Calculated properties

At the r²SCAN+rVV10 level, Pt₃GaO₈ (space group #166) shows a states at the Fermi level of 0.51 per eV per atom.
According to r2SCAN, CrFeB₂ (space group #26) has a unscreened plasma energy of free electrons of 2.94 eV, a least unscreened plasma energy over polarisations of 2.60 eV, a sunlight absorbed by an opaque piece of 43 %, a daylight through a 10 nm film of 20 %, a width of hyperbolic range of 0.00 eV and a mean interband ε2 from 800 to 2500 nm of 38.
According to r2SCAN, Sr₃Cu₂Al₇ (space group #166) (remark: metallic, and in good metals electrons carry most of the heat) has a bulk over shear modulus of 1.36, a longitudinal sound speed of 5.68 km/s, a transverse sound speed of 3.46 km/s, a mean sound speed of 3.82 km/s, a Debye temperature of 414 K and a minimum lattice thermal conductivity of 0.93 W/(m K).
According to r2SCAN, Sr₃Ni₄Ge₄ (space group #71) has an interband ε2 (0.5 eV) of 66, an interband ε2 (0.75 eV) of 34, an interband ε2 (1 eV) of 32, an interband ε2 (1.25 eV) of 21, an interband ε2 (1.5 eV) of 15 and an interband ε2 (2 eV) of 9.6.